Simulation summary

formula  system  functional  remark  C_Q (e²qQ/h) of ⁶⁷Zn [MHz]
InGaZnO4 quenched into the amorphous state at 3 K ps⁻¹  Zn atom (bonded to 4 O at 1.87 to 2.09 Å), defect-free, quenched sample 8  LAK on r²SCAN geometries  such values missed their lab check; a learned potential made the glass  23.1